DFT results

According to r2SCAN, ScCo4Al (space group F-43m, No. 216) has a ⟨V_Bader⟩(Sc) of 10.0 Å^3, a ⟨V_Bader⟩(Co) of 14.1 Å^3 and a ⟨V_Bader⟩(Al) of 11.0 Å^3. According to r2SCAN, FeAuZn6 (space group P4/mmm, No. 123) has an elastic constant C11 of 160 GPa, an elastic constant C12 of 81.5 GPa, an elastic constant C13 of 109 GPa, an elastic constant C33 of 129 GPa, an elastic constant C44 of 52.2 GPa and an elastic constant C66 of 51.6 GPa.